Simulation summary

La$_2$Rh$_3$Ge (space group No. 166)
functional: r2SCAN+SOC
atomic volume: 19.0 Å³ per atom

Ti$_3$Si$_4$C$_7$ (space group No. 160)
functional: HSE
m$_e$*: 0.77 m0

weberite-type La$_3$TaO$_7$ (space group No. 63), -0.5% axial strain in the [100] direction
functional: r2SCAN+D3(BJ)+SOC
strain energy: 0.209 meV per atom
uniaxial stress σ (positive in tension): -0.896 GPa

Ra4Sr2Se3S3 (space group C2)
functional: HSE
theoretical E$_g$: 3.09 eV

coesite (SiO2) (space group C2/c), -0.5% biaxial strain in the (010) plane
functional: HSE06+BSE
exciton binding energy (lowest direct state): 1.018 eV
refractive index n at 589 nm with electron-hole interaction: 1.648
experiment: unstrained SiO2 (coesite, C2/c): refractive index = 1.59 (at 589 nm, mean index); unstrained SiO2 (α-quartz, P3121): exciton binding energy = 0.6 eV (single crystal, approximate, absorption edge minus first exciton peak)

Cu$_2$HfAs$_2$ (space group No. 164)
functional: PET-OMat-S (machine-learned potential)
formation enthalpy: -0.39 eV/atom

AgAuAl$_2$O$_4$ (space group No. 187)
functional: r²SCAN
lowest zone-centre optic mode frequency (negative when imaginary): 58.12 cm-1
mean κ$_{lat}$ (T = 300 K): 36.66 W/(m K)
lattice thermal conductivity perpendicular to the c axis at room temperature: 41.98 W/(m K)
κ$_L$ along the c axis at room temperature: 26.01 W/(m K)
average κ$_L$ at room temperature (isotopically pure): 36.90 W/(m K)

Ca$_2$Mg$_3$Pd (space group No. 166)
functional: optPBE-vdW
formation enthalpy: -0.32 eV/atom

SrCaAl$_2$Si$_2$O$_8$F$_2$ (space group No. 5), under biaxial strain of -2.25% in the (010) plane
functional: r²SCAN
lowest zone-centre optic mode frequency (negative when imaginary): 73.07 cm-1
mean clamped-ion dielectric constant: 2.814
long-wavelength refractive index n$_∞$ averaged over polarisation directions: 1.677

SnGeBi$_2$Te$_5$ (space group No. 160)
functional: r2SCAN+rVV10
atomic volume: 33.0 Å³ per atom

Ti$_2$Ni$_3$Al (space group No. 123)
functional: BLYP
density of states N(E) averaged over approximately E$_F$ ± 0.2 eV: 1.046 states/eV per atom

Ge2Sn2S3Te (space group Amm2)
functional: DFT-LDA
remark: doubtful: it includes the strain energy of another functional's geometry
formation enthalpy: -0.23 eV/atom

CGe$_3$ (space group No. 115)
functional: PET-OMat-S (machine-learned potential)
lowest zone-centre optic mode frequency (negative when imaginary): 112.5 cm-1

MgAg$_4$P$_2$ (space group No. 136)
functional: GGA-PBEsol
atomic volume: 17.8 Å³ per atom

CN$_6$O (space group No. 62)
functional: rVV10
remark: without LO-TO splitting
highest optical phonon frequency at Γ: 2179 cm-1

lanthanum scandate (LaScO$_3$) (space group No. 187)
functional: TASK
m$_e$*: 0.56 m0